Computed values

CdSiAsP (I212121)
functional: r2SCAN+rVV10
theoretical minimum direct energy gap: 1.43 eV

NaCuTiS3 (Pnma), temperature: 300, mass of: Na, mass: 204.4
functional: Boltzmann equation in r2SCAN+rVV10, with Na's mass set to 204.4
average lattice thermal conductivity at 300 K (BTE, r2SCAN) with the atomic mass of one element changed: 1.23 W/(m·K)
lattice thermal conductivity along the most conductive direction at 300 K (BTE, r2SCAN, atomic mass of one element changed): 2.43 W/(m·K)
lattice thermal conductivity along the least conductive direction at 300 K (BTE, r2SCAN, one element's atomic mass modified): 0.54 W/(m·K)
lattice thermal conductivity anisotropy κ_max/κ_min at 300 K with one element's mass changed (BTE, r2SCAN): 4.49
r2SCAN BTE isotope-pure κ_ph at T = 300 K, averaged over directions, with one element assigned a different mass: 1.24 W/(m·K)
r²SCAN BTE mode-averaged phonon linewidth normalized by frequency at 300 K with mass substitution on one element: 5.20 %

EuGe2-type CaSi2
functional: anisotropic Eliashberg theory in r2SCAN
anisotropic Migdal–Eliashberg critical temperature T_c calculated with r²SCAN: 0.0 K
experiment: CaSi2 (α-ThSi2 type, I41/amd): superconducting temperature = 1.58 K

Pt2AuZn4 (R-3m)
functional: r2SCAN, from the Fermi surface
⟨ω_p⟩: 6.54 eV

Sc6Te2S(110) surface (P21/c)
functional: r²SCAN
γ_surf: 0.9 J m-2

Y2CSe (P63/mmc), temperature: 300
functional: r²SCAN
r2SCAN-BTE phonon thermal conductivity at 300 K, maximised over all directions: 8.64 W/(m·K)
isotopically pure average lattice thermal conductivity at 300 K (r2SCAN, BTE): 8.75 W/(m·K)
four-phonon contribution to the total scattering rate of heat-carrying phonons at 300 K (BTE, r2SCAN): 7.4 %
MFP below which phonons contribute 50% of κ_lat at 300 K (r²SCAN, BTE): 21.5 nm
lattice thermal conductivity along the a axis at 300 K from the Boltzmann transport equation with r2SCAN: 8.64 W/(m·K)
lattice thermal cond. κ_latt ∥ b (T = 300 K, r2SCAN, Boltzmann eq.): 8.64 W/(m·K)

Mg2Ge2AsP3 (C2)
functional: HSE
theoretical minimum direct energy gap: 2.00 eV

In2Ge2O7 (Fd-3m)
functional: AMSET without the carriers' screening of phonons (r2SCAN's bands fitted to HSE06's, with spin-orbit coupling)
POP share of the total electron scattering rate at 900 K (pure crystal): 99 %
AMSET n-type PF_best/PF_worst at 900 K and the optimal doping for the best axis: 1.0
n-type PF_max at 900 K (AMSET, best axis): 2.3 μW/(cm K²)
n-type electrical conductivity from AMSET at a carrier density of 10¹⁹ cm⁻³ and T = 900 K: 26 S/cm
AMSET carrier mobility at an n-type doping level of 10¹⁹ cm⁻³ and T = 900 K: 16 cm²/(V s)

YMgAl (P-62m)
functional: r²SCAN
ρ(300 K) for 8 nm × 8 nm wire (r2SCAN, SOC-corrected where applicable): 45.2 micro-ohm cm
r2SCAN Drude scattering time τ of electrons at 300 K, including any SOC correction: 41.2 fs
electrical resistivity due to phonon scattering at 77 K in the Ziman approximation, using r2SCAN with any correction for spin-orbit interaction: 5.26 micro-ohm cm
bare plasma frequency from the r2SCAN functional, after any correction for spin-orbit effects: 1.82 eV
d ln ρ_e-ph/dT at T = 300 K (r2SCAN, SOC-corrected where applicable): 0.370 % per K
ρ_max/ρ_min over directions (r2SCAN, SOC-corrected where applicable): 2.79

Hf5Bi4 (P63/mcm)
functional: r²SCAN
shear modulus: 34 GPa
Young's modulus E: 91 GPa

BaMn2O(AsO4)2 (C2)
functional: r2SCAN+U
mean free path at which the normalized cumulative κ_ph reaches 0.5 at 300 K in r²SCAN+U BTE calculations: 21.4 nm
r2SCAN+U BTE 4ph share of heat-carrying phonon scattering at T = 300 K: 7.2 %

PrGeH (Cmcm)
functional: r²SCAN
remark: 4f moments left out
magnetic moment per atom: 0.0 Bohr magnetons per atom

CdSb4O9 (P2/c), temperature: 300
functional: Boltzmann equation in PET-MAD, on a structure that the potential relaxed and DFT didn't
mean lattice thermal conductivity κ_L at 300 K (BTE, machine learning potential): 2.74 W/(m·K)
MLIP-BTE lattice thermal conductivity κ_L in the best-conducting direction at 300 K: 3.43 W/(m·K)
LTC in the most thermally resistive direction at 300 K from the phonon Boltzmann equation with MLIP force constants: 2.07 W/(m·K)
κ_L anisotropy (max/min) at 300 K from the phonon BTE with an ML potential: 1.65
directionally averaged lattice thermal conductivity κ_L of the isotopically pure crystal at 300 K from the phonon BTE with an ML potential: 2.74 W/(m·K)
phonon ⟨Γ/ω⟩ at 300 K (MLIP, BTE): 2.64 %

Fe13Si3 (Pm-3m), transition: Curie
functional: r2SCAN disordered spins
T_C^MFA (disordered spins): 1784 K

SrCa3SiN4 (I41/a)
functional: HSE
cell volume per atom: 16 Å3/atom

Ba2YBiO6 (C2/m)
functional: HSE
highest Γ-point phonon frequency without LO–TO splitting (HSE06): 706 cm-1
integrated molar absorption coefficient of the strongest IR line at the HSE06 level: 1103 km/mol per formula unit
total IR intensity per unit volume (HSE06): 53.72 km/mol per Å³
strongest IR line intensity normalized to the sum of all IR intensities, calculated with HSE06: 13 %
strongest IR-active phonon frequency from the HSE06 hybrid functional: 553 cm-1